{"compound": "MnFe₂Si", "space_group": "Fm3̄m", "system": "substitutional lead on the silicon site, 1 out of 8", "method": "HSE03", "remark": "doubtful: the result may owe much to the strain of another method's geometry", "density of states within about 0.4 eV of the Fermi energy [states/eV per atom]": 0.509, "spin polarization near the Fermi level [%]": -43.46, "net magnetic moment of the simulation cell (spin only) [μ_B]": 66.12, "maximum spin magnetic moment on a single atom [μ_B]": 3.452}
{"compound": "TaW₂S₅Se", "space_group": "Cm", "system": "substitutional phosphorus on the sulfur site (site 3 of 3), 20% P-doped", "method": "HSE12s", "density of states within about 0.4 eV of the Fermi energy [states/eV per atom]": 0.429}
{"compound": "WRuCo₂", "space_group": "P4/mmm", "system": "neutral cobalt vacancy defect, 32-atom host supercell", "method": "DFT-r2SCAN", "density of states within about 0.4 eV of the Fermi energy [states/eV per atom]": 0.799}
{"compound": "Ti₂NbB₄", "space_group": "Immm", "system": "neutral niobium vacancy defect, 35-atom host supercell", "method": "DFT-PBEsol", "density of states within about 0.4 eV of the Fermi energy [states/eV per atom]": 0.414}
{"compound": "TaMo₇N₈", "space_group": "Cm", "system": "neutral molybdenum vacancy defect (site 1 of 5), 32-atom host supercell", "method": "DFT-HSE06", "density of states within about 0.4 eV of the Fermi energy [states/eV per atom]": 0.338}
{"compound": "antiperovskite Fe₃PtN", "method": "DFT-PBEsol", "density of states within about 0.4 eV of the Fermi energy [states/eV per atom]": 0.926, "spin polarization near the Fermi level [%]": -48.40, "Hill-averaged shear modulus GH [GPa]": 112.8, "E_Hill [GPa]": 292.8, "stiffness matrix element C11 [GPa]": 416.1, "stiffness matrix element C12 [GPa]": 154.6}
{"compound": "Ca₃Zn₈In₃", "space_group": "C2/m", "system": "neutral indium vacancy defect (8-fold site), 28-atom host supercell", "method": "r2SCAN+SOC", "density of states within about 0.4 eV of the Fermi energy [states/eV per atom]": 0.418}
{"compound": "Sr₂IrZn", "space_group": "R3m", "system": "substitutional zirconium on the strontium site (site 1 of 2), 1 out of 14", "method": "GAM", "density of states within about 0.4 eV of the Fermi energy [states/eV per atom]": 0.624}
{"compound": "MoSi2-type Cr₂Al", "system": "substitutional tungsten on the chromium site, 1 out of 18", "method": "DFT-HSE06", "density of states within about 0.4 eV of the Fermi energy [states/eV per atom]": 0.472}
{"compound": "Au", "space_group": "Im-3m", "system": "Y substituting for Au, 1 in 32", "method": "HISS", "density of states within about 0.4 eV of the Fermi energy [states/eV per atom]": 0.211}
{"compound": "Pd₅InGe", "space_group": "P4/mmm", "system": "substitutional zinc on the palladium site (12-fold site), 1 out of 20", "method": "DFT-r2SCAN", "density of states within about 0.4 eV of the Fermi energy [states/eV per atom]": 0.225}
{"compound": "Sc₃Ir₆Al₂Ga₁₉", "space_group": "P1", "system": "widely separated impurity pair", "method": "DFT-PBEsol", "density of states within about 0.4 eV of the Fermi energy [states/eV per atom]": 0.420}